Calculated properties

elementary step Al(C<sub>2</sub>H<sub>5</sub>)F<sub>2</sub>* + * → AlF<sub>2</sub>* + C<sub>2</sub>H<sub>5</sub>* on Al-terminated RuAl(100) | optB88-vdW//rev-vdW-DF2 (remark: the same calculation in rev-vdW-DF2 missed its lab check) | activation barrier relative to the adsorbed reactant 1.32 eV | energy of the activated complex relative to the reactant in the gas phase -1.26 eV
reaction Ir(Me-amd)(CO)* → Ir(CO)* + Me-amd* on Si-terminated IrSi(011) (axes b < a < c), Me-amd: N,N'-dimethylacetamidinate | optB88-vdW//rev-vdW-DF2 (remark: the same calculation in rev-vdW-DF2 missed its lab check) | activation barrier relative to the adsorbed reactant 0.48 eV
the reaction SiClOC(CH3)(CHC(CH3)(O))* → acac* + SiCl* on Co/Si-terminated CoSi(100), acac: acetylacetonate | rev-vdW-DF2 (remark: this method missed its lab check; the saddle has no imaginary mode on a rigid slab) | activation barrier relative to the adsorbed reactant 0.61 eV
loss of one N atom from adsorbed HCN to the surface, forming CH* and N*, on Al-terminated Al<sub>3</sub>Ta(110) | r²SCAN+rVV10//rev-vdW-DF2 (remark: the same calculation in rev-vdW-DF2 missed its lab check) | activation barrier relative to the adsorbed reactant 0.65 eV | energy of the activated complex relative to the reactant in the gas phase -0.73 eV
reaction Mo(CH2CHCH2)Cp(CO)2* → Mo(cyclo[CCHCHCHCH])(CH2CHCH2)(CO)2* + H* on Mo(321) | RPBE//rev-vdW-DF2 (remark: a lower path, on which other bonds change too, may exist; the barrier may be far too high, as the path may not begin at the reactant's lowest pose) | activation barrier relative to the adsorbed reactant 1.64 eV | energy of the activated complex relative to the reactant in the gas phase -0.71 eV
surface reaction NCCHO_ads → HCO_ads + CN_ads over Cu(111) | optB88-vdW//rev-vdW-DF2 (remark: the same calculation in rev-vdW-DF2 missed its lab check) | activation barrier relative to the adsorbed reactant 0.77 eV | energy of the activated complex relative to the reactant in the gas phase 0.08 eV
the reaction C2H2* → CHC* + H* on Si-terminated tetragonal WSi2(112) | rev-vdW-DF2 (remark: this method missed its lab check) | activation barrier relative to the adsorbed reactant 0.89 eV | energy of the activated complex relative to the reactant in the gas phase -1.38 eV
the reaction Ru(CH2CHCHCH2)(PhEt)* → Ru(cyclo[C(CHCH3)CHCHCHCHCH])(CH2CHCHCH2)* + H* on Ru(0001) precovered with 3.8 NH per nm², 1.59 nm² cell, PhEt: ethylbenzene | rev-vdW-DF2 (remark: this method missed its lab check on clean surfaces' barriers) | activation barrier relative to the adsorbed reactant 0.07 eV | energy of the activated complex relative to the reactant in the gas phase -2.04 eV | change in transition-state energy from the clean surface, with both energies relative to the gas 0.89 eV
surface reaction Mo((CH<sub>3</sub>)<sub>3</sub>CNH<sub>2</sub>)(NH<sub>2</sub>)(ads) → Mo(NH<sub>2</sub>)(ads) + (CH<sub>3</sub>)<sub>3</sub>CNH<sub>2</sub>(ads) on Mo/N-terminated β-Mo<sub>2</sub>N(001) | optB88-vdW//rev-vdW-DF2 (remark: the same calculation in rev-vdW-DF2 missed its lab check; an earlier saddle may be higher) | activation barrier relative to the adsorbed reactant 0.94 eV
surface reaction CH<sub>3</sub>C(C)CH(a) → CH<sub>2</sub>C(C)CH(a) + H(a) on the N termination of ε-TaN(10-11) | optB88-vdW//rev-vdW-DF2 (remark: the same calculation in rev-vdW-DF2 missed its lab check) | activation barrier relative to the adsorbed reactant 1.28 eV
CH<sub>2</sub>OH* → CHOH* + H* on the Al-terminated θ-CuAl<sub>2</sub>(001) surface | rev-vdW-DF2 (remark: this method missed its lab check) | activation barrier relative to the adsorbed reactant 1.50 eV
the reaction CH2CH* → CH2* + CH* on Si-terminated PtSi(011) (axes b < a < c) | RPBE//rev-vdW-DF2 | activation barrier relative to the adsorbed reactant 2.38 eV
the reaction Rh(acac)(CO)2* → Rh(CH3C(O)CHC(CH2)O)(CO)2* + H* on Rh(111) precovered with 5.1 H per nm², 1.57 nm² cell, acac: acetylacetonate | RPBE//rev-vdW-DF2 | activation barrier relative to the adsorbed reactant 0.62 eV | energy of the activated complex relative to the reactant in the gas phase -0.05 eV | change in transition-state energy from the clean surface, with both energies relative to the gas 0.20 eV
Al(acac)Cl₂* → AlCl₂* + acac* on the Al/Ir-terminated IrAl(110) surface, acac: acetylacetonate | rev-vdW-DF2 (remark: this method missed its lab check) | activation barrier relative to the adsorbed reactant 0.97 eV | energy of the activated complex relative to the reactant in the gas phase -0.84 eV
loss of one Cl atom from adsorbed SiHCl<sub>2</sub> to the surface, forming SiHCl* and Cl*, on Si-terminated NiSi<sub>2</sub>(111) | RPBE//rev-vdW-DF2 | activation barrier relative to the adsorbed reactant 0.85 eV
the reaction CH3C(CH2)N* → CH3C(CH)N* + H* on W(110) | rev-vdW-DF2 (remark: this method missed its lab check) | activation barrier relative to the adsorbed reactant 0.35 eV
reaction IrCp(CO)2* → IrCp(CO)* + CO* on Ir(211) | rev-vdW-DF2 (remark: this method missed its lab check; a pose with a barely broken bond is lower; it probably has a faster way to split) | activation barrier relative to the adsorbed reactant 0.07 eV
O<sub>2</sub>* → 2 O* on the Si-terminated (112) surface of tetragonal MoSi<sub>2</sub> with 7.3 preadsorbed O atoms per nm², 1.24 nm² cell | optB88-vdW//rev-vdW-DF2 (remark: the same calculation in rev-vdW-DF2 missed its lab check on clean surfaces' barriers; the surface itself rearranges; the layer rearranges into a lower form than its reference; an adsorbed state may be short-lived; it may split as it lands; the layer has a lower arrangement that the search missed; counts from the reactant's rearranged layer; the top may be too high, as its layer is in a higher form than the reactant's; may include a further rebuilding of the surface) | activation barrier relative to the adsorbed reactant 0.50 eV
loss of one I atom from adsorbed TiI<sub>2</sub> to the surface, forming TiI* and I*, on Al-terminated Al<sub>3</sub>Ti(110) | optB88-vdW//rev-vdW-DF2 (remark: the same calculation in rev-vdW-DF2 missed its lab check; the program warned about an electronic state) | activation barrier relative to the adsorbed reactant 0.65 eV
Ti(NH<sub>3</sub>)Br<sub>2</sub>(ads) → Ti(NH<sub>3</sub>)Br(ads) + Br(ads) on TiN(100) with mixed N/Ti termination | rev-vdW-DF2 (remark: this method missed its lab check; the top lies below the separated reactants or products) | activation barrier relative to the adsorbed reactant 0.87 eV
dissociation of adsorbed RuH<sub>2</sub>(PF<sub>3</sub>)<sub>3</sub> into adsorbed RuH<sub>2</sub>(PF<sub>3</sub>)<sub>2</sub> and adsorbed PF<sub>3</sub> on the Ru/Si-terminated (110) surface of CsCl-type RuSi | r²SCAN+rVV10//rev-vdW-DF2 (remark: the same calculation in rev-vdW-DF2 missed its lab check) | activation barrier relative to the adsorbed reactant 0.71 eV
AlH<sub>3</sub>(N(CH<sub>3</sub>)<sub>3</sub>)(a) → AlH<sub>2</sub>(N(CH<sub>3</sub>)<sub>3</sub>)(a) + H(a) on nickel(111) | RPBE//rev-vdW-DF2 (remark: it probably has a faster way to split) | activation barrier relative to the adsorbed reactant 0.02 eV | energy of the activated complex relative to the reactant in the gas phase -1.73 eV
C<sub>2</sub>H<sub>6</sub>(ads) → C<sub>2</sub>H<sub>5</sub>(ads) + H(ads) on CoAl(110) with mixed Al/Co termination | optB88-vdW//rev-vdW-DF2 (remark: the same calculation in rev-vdW-DF2 missed its lab check) | activation barrier relative to the adsorbed reactant 0.69 eV | energy of the activated complex relative to the reactant in the gas phase 0.42 eV
Co(0001)-mediated cleavage of adsorbed cyclo[CH(O)CHCHCHCH] into surface-bound C5H5 and O fragments | optB88-vdW//rev-vdW-DF2 (remark: the same calculation in rev-vdW-DF2 missed its lab check) | activation barrier relative to the adsorbed reactant 0.34 eV